DFT results

Calculations on the reaction YCl3* + TMEDA(g) → YCl3(TMEDA)* (TMEDA = tetramethylethylenediamine) at a top Y atom (originally bonded to 5 O) on bare bixbyite-type Y₂O₃(111) (in-plane supercell area: 1.94 nm2) with r2SCAN+rVV10 (remark: not checked against measurements; a state may be metastable) yield a reaction energy of ligand uptake of 0.22 eV. Calculations on the reaction [CrO₂F(OH)](aq) ⇌ [CrO₃F]⁻(aq) + H⁺(aq) with LC-ωPBE-D3(BJ)/SMD//B3LYP-D4 with no outer waters and a literature proton hydration energy (remark: the same calculation in ωB97M-V/SMD missed its lab check; the method's mean absolute error on like measurements is 4.1 log units) yield a dissociation constant (pKa, 25 °C) of -6.0. Calculations on the etch step (*CH2)2(*O)SiF + HCl(g) → (*CH2)(*O)SiClF + *CH3 (HCl breaking the Si-C back bond; CH2 in place of two of the site's O neighbours) on hydroxylated α-cristobalite SiO₂(101) with 4.9 single silanols per nm² (in-plane supercell area: 1.63 nm2) with ωB97M-V//r2SCAN+rVV10 (remark: r2SCAN+rVV10 missed its lab check on barriers) yield a forward activation barrier starting from the adsorbed reactant of 2.12 eV, a relative energy of the transition state, with the separated reactants as zero of 1.66 eV and a reverse barrier of 1.68 eV. Calculations on YNi₃Ga₂ (P6/mmm) (relaxed using the r2SCAN functional) with LAK + Boltzmann transport with a constant relaxation time (remark: the same calculation in r2SCAN missed its lab check on Hall coefficients for a constant mean free path; the mean Hall coefficient's sign depends on the scattering that is assumed; so anisotropic that a polycrystal's value can lie far from the mean) yield an ordinary RH at 295 K (H ∥ a, low-field limit, negative if electron-like) of 0.015 ×10⁻¹⁰ m³/C, an ordinary weak-field Hall coefficient at 295 K with the field along the c axis (negative for electron-like carriers) of -1.09 ×10⁻¹⁰ m³/C and a low-field ordinary Hall constant at 295 K, averaged over field directions (positive if hole-like) of -0.352 ×10⁻¹⁰ m³/C. With DD-RSH-CAM, we obtain for an As substitutional on Zn (As_{Zn}) in zinc blende ZnSe (F4̄3m) an emission FWHM at 300 K for hole capture in charge state 0 of 0.49 eV. With PBE0-D3(BJ)//ωB97X-D3(BJ), we obtain for the gas-phase dissociative electron attachment e⁻ + InH2(SMe) → InH2 + SMe⁻ (remark: not checked against measurements) a thermochemical reaction threshold ΔE(0 K) of 1.35 eV. With r2SCAN, we obtain for an O atom (bonded to 4 Zn; 3.51 Å from the defect) at an O vacancy (charge +2; the missing O was bonded to 1 Ga and 3 Zn; nearest metals Zn at 2.1 Å, Zn at 2.2 Å, Zn at 2.3 Å, Ga at 2.4 Å and Zn at 3.5 Å) in gallium zinc oxide (amorphous, 1 Ga per 5 Zn) (remark: such values missed their lab check; a learned potential made the glass; includes a lasting rearrangement of the glass) a ¹⁷O QCC (C_Q) of -2.83 MHz and a quadrupolar asymmetry parameter ηQ of 0.15. Calculations on the IDB* configuration of the (101̄0) inversion domain boundary in gallium(III) phosphide (P6₃mc) with r2SCAN yield an expansion normal to the fault plane of 0.072 Å. With ωB97X-D3(BJ), we obtain for gaseous BeMe2 (name: dimethylberyllium) a ZPE of 1.960 eV. With RPBE, we obtain for an ordered alloy with Bi substituting for 1 of 16 Si atoms in silicon (Fd3̄m) (electrically neutral F4̄3m cell of Si₁₅Bi, tensile test along [111], fully relaxed apart from the imposed strain) a true tensile stress σ at ε = 15% of 13.1 GPa, a true tensile stress σ at ε = 16.4% of 13.1 GPa, a true tensile stress σ at ε = 17.5% of 13.1 GPa, a true tensile stress σ at ε = 18.8% of 12.9 GPa and a true tensile stress σ at ε = 20% of 12.1 GPa. Calculations on the reaction 3/2 Zn(C2H5)2(g) + RuOF4(g) → Ru(s) + 3/2 ZnF2(g) + 1/2 CF2O(g) + 5/2 C2H6(g) + 1/2 CO(g) with r2SCAN+rVV10//rev-vdW-DF2 (remark: this method missed its lab check, putting depositions too far uphill) yield an electronic energy change of the reaction, ΔE of -5.29 eV, a reaction free energy at 200 °C with each gas at 1 bar of -6.79 eV, a reaction free energy at 300 °C with each gas at 1 bar of -7.09 eV and a reaction free energy at 400 °C with each gas at 1 bar of -7.39 eV. With HSE06, we obtain for Sc/V co-substituted Pca2₁ ZrO₂ (Sc on 6.25% of cation sites, V on 6.25% of cation sites) (zero stress, one Zr₂₈Sc₂V₂O₆₄ special quasirandom structure (SQS)) (remark: not checked against measurements; the polar phase is strongly distorted) a Hill bulk modulus, BH of 175 GPa and a Hill shear modulus, GH of 77 GPa.